Computed values

* amorphous Si₃N₄ surface terminated with 4.3 NH₂ and 4.3 NH per nm², etch step (*N)Si(OH)3 + H2O(g) → *NH + Si(OH)4(g) (H2O breaking the last Si-N back bond; once the site has reacted with 2 H2O), at the Si that starts bonded to O at 1.63, O at 1.64, O at 1.64 and N at 1.71 Å, whose 1.71 Å bond breaks, 1.16 nm² cell: r²SCAN+rVV10 (remark: not checked against measurements; one patch of a glass that a learned potential made; one site of one small amorphous model; the surface is metastable, as it has a lower form) adsorption energy before reaction (negative if bound) -0.69 eV
* α-cristobalite SiO₂(101) at a hydroxyl coverage of 4.9 nm⁻² (one OH per silanol Si), reaction O-AlMeCl* + H2O → O-AlMe(OH)* + HCl (co-reactant's ligand exchange; following O-H* + AlMe2Cl → O-AlMeCl* + CH4; the grafted Al is bonded to one O and one OH of the surface), 1.63 nm² cell: RPBE//r²SCAN+rVV10 (remark: not checked against measurements; includes a rearrangement of the surface) adsorption energy before reaction (negative if bound) -0.82 eV